First-principles data

| formula | case | theory | remark | ¹¹⁵In NMR quadrupolar coupling parameter C_Q [MHz] | EFG asymmetry parameter η |
|---|---|---|---|---|---|
| amorphous ternary oxide containing indium and gallium in a mole ratio of 2 to 1 | In atom (bonded to 5 O at 2.08 to 2.38 Å), melt-quench model no. 5, without defects | r2SCAN | such values missed their lab check, which had only other elements; a learned potential made the glass | 234 | 0.89 |
| amorphous ternary oxide containing indium and zinc in a mole ratio of 5 to 1 | In atom (bonded to 5 O and 1 H; to 5 O without the defect; 2.27 Å from the defect) at interstitial H (charge -1; as H on metal; nearest metals In at 1.8 Å, In at 2.3 Å, In at 2.5 Å, In at 3.1 Å and In at 3.1 Å) | r2SCAN | such values missed their lab check, which had only other elements; a learned potential made the glass; usually not the lowest form at this charge; includes a lasting rearrangement of the glass; the sign means little, as η is near 1 | 286 | 0.93 |